- L12 InPt₃: PBEsol resistivity ρ at 300 K 20.0 μΩ·cm
- fluorite-type CoSi₂ (Fm-3m), [110] axis strained uniaxially by +1%: PBEsol resistivity ρ at 300 K 9.3 μΩ·cm; vs observed: unstrained CoSi2 (Fm-3m): resistivity 17.25 μΩ cm
- beta-La, +2% (001) biaxial strain: PBEsol (remark: doubtful) resistivity ρ at 300 K 95.1 μΩ·cm; vs observed: unstrained La (fcc, Fm-3m): resistivity 65 μΩ cm (273.15 K, ideal resistivity, impurity part subtracted)
- fluorite-type NiSi₂, under an applied pressure of 4 GPa: r2SCAN resistivity ρ at 300 K 11.3 μΩ·cm; vs observed: NiSi2 (Fm-3m) at ambient pressure: resistivity 50 μΩ cm (approximate)
- NTiW (P3m1), lattice parameters set to TiWC values: PBEsol resistivity ρ at 300 K 17.0 μΩ·cm
- B2 AlRh: r2SCAN resistivity ρ at 300 K 4.2 μΩ·cm
- BNi (Cmcm): r2SCAN resistivity ρ at 300 K 9.8 μΩ·cm; vs observed: resistivity 50 μΩ cm (298 K)
- B2 TiRu (Pm-3m): PBEsol resistivity ρ at 300 K 5.1 μΩ·cm
- Pt₇Sb (Fm-3m): PBEsol resistivity ρ at 300 K 42.7 μΩ·cm
- Pt (Fm-3m): PBEsol resistivity ρ at 300 K 8.3 μΩ·cm; vs observed: resistivity 9.81 μΩ cm (fcc, 273 K)
- rock-salt YS (Fm-3m): PBEsol resistivity ρ at 300 K 19.6 μΩ·cm
- L12 GeNi₃: PBEsol (remark: doubtful) resistivity ρ at 300 K 36.7 μΩ·cm